First-principles data

Task: estimate the hybrid DFT (HSE06) result for Zr6ZnAg [Pm-3].
Answer: electronic DOS in a window of about ±0.2 eV centered on the Fermi energy 0.858 states/eV per atom

Q: What does r²SCAN+SOC give for Zr4PdAu [Cmmm]?
A: The electronic DOS in a window of about ±0.2 eV centered on the Fermi energy is 0.616 states/eV per atom.

Task: estimate the DFT (r2SCAN) result for Sr2RuGa [R3m] (under 1.5 GPa pressure).
Answer: electronic DOS in a window of about ±0.2 eV centered on the Fermi energy 0.810 states/eV per atom and mean carrier speed at the Fermi energy 3.708 10⁵ m/s

Q: What does DFT (PBEsol) give for D022 TaAl3 [I4/mmm] (-1.5% biaxial strain parallel to (100))?
A: The electronic DOS in a window of about ±0.2 eV centered on the Fermi energy is 0.163 states/eV per atom, the mean carrier speed at the Fermi energy is 3.345 10⁵ m/s, the E_strain is 6.550 meV/atom and the avg. in-plane stress (+ = tension) is -4.594 GPa.

Q: What does DFT (LDA) give for Ni4GaAl3 [P4/mmm]?
A: The electronic DOS in a window of about ±0.2 eV centered on the Fermi energy is 0.410 states/eV per atom.

Task: estimate the hybrid DFT (HSE06) result for GaGe2SbSe5 [P3m1].
Answer: electronic DOS in a window of about ±0.2 eV centered on the Fermi energy 0.177 states/eV per atom

Q: What does HISS give for CaYAg2Ga4 [Amm2]?
A: The electronic DOS in a window of about ±0.2 eV centered on the Fermi energy is 0.241 states/eV per atom.

Q: What does DFT (PBEsol) give for NbRuSi [P4/nmm] (on the lattice of NbCoSi)?
A: The electronic DOS in a window of about ±0.2 eV centered on the Fermi energy is 0.674 states/eV per atom, the isotropically averaged Drude plasma energy is 4.666 eV, the ω_p (basal plane) is 5.328 eV, the Drude plasma energy ħω_p along the c axis is 2.920 eV, the (ρλ)_avg over directions is 9.829 10⁻¹⁶ Ω m² and the basal-plane ρλ is 7.994 10⁻¹⁶ Ω m².

Task: estimate the optB86b-vdW result for HfTe2 [R-3m].
Answer: electronic DOS in a window of about ±0.2 eV centered on the Fermi energy 0.272 states/eV per atom and mean carrier speed at the Fermi energy 5.002 10⁵ m/s

Q: What does DFT (LDA) give for Ta2SiC [P6_3/mmc]?
A: The electronic DOS in a window of about ±0.2 eV centered on the Fermi energy is 0.321 states/eV per atom.

Q: What does PBEsol+SOC give for VCo3Al2 [P4/mmm]?
A: The electronic DOS in a window of about ±0.2 eV centered on the Fermi energy is 0.738 states/eV per atom, the largest on-site spin moment is 0.687 μB and the maximum absolute site-resolved orbital moment m_orb is 0.021 μB.

Q: What does r²SCAN+SOC give for PdIrGeSi [P4mm]?
A: The electronic DOS in a window of about ±0.2 eV centered on the Fermi energy is 0.412 states/eV per atom and the mean carrier speed at the Fermi energy is 5.289 10⁵ m/s.

Task: estimate the HISS+SOC result for La2CuNiSb2 [P-6m2].
Answer: electronic DOS in a window of about ±0.2 eV centered on the Fermi energy 0.674 states/eV per atom

Q: What does DFT (PBEsol) give for LaYCu2Al6 [Amm2]?
A: The electronic DOS in a window of about ±0.2 eV centered on the Fermi energy is 0.260 states/eV per atom.

Task: estimate the DFT (PBEsol) result for HfAuAl [P6_3/mmc].
Answer: electronic DOS in a window of about ±0.2 eV centered on the Fermi energy 0.797 states/eV per atom and total energy with respect to the F-43m structure -26.62 meV/atom

Q: What does DFT (r2SCAN) give for TaPd2 [Immm]?
A: The electronic DOS in a window of about ±0.2 eV centered on the Fermi energy is 0.557 states/eV per atom, the mean carrier speed at the Fermi energy is 5.415 10⁵ m/s, the isotropically averaged Drude plasma energy is 5.552 eV and the (ρλ)_avg over directions is 9.601 10⁻¹⁶ Ω m².